Calculated properties

Mg2CdZnO4 (space group Cm)
functional: MACE-MPA-0 (machine-learned potential)
bulk elastic modulus: 102 GPa

Co2NiAu6Ga6 (space group R3)
functional: PET-OMat-S (machine-learned potential)
v$_t$ (polycrystal): 1.236 km/s
Debye temperature from elastic constants: 161.8 K

CrAsTe (space group Pca2$_1$)
functional: hybrid DFT (HSE06)
cell length a: 6.380 Å
lattice parameter b: 6.390 Å
unit-cell parameter c: 6.383 Å
calculated density: 6.497 g cm⁻³
average nearest-neighbor distance: 2.572 Å
shortest nearest-neighbor distance: 2.557 Å

In$_6$PAs$_5$ (space group R3), Ge incorporated on the As sublattice (site 2 of 3), 1 in 20
functional: DFT (r2SCAN)
remark: doubtful
energy of substitution: 1.5 eV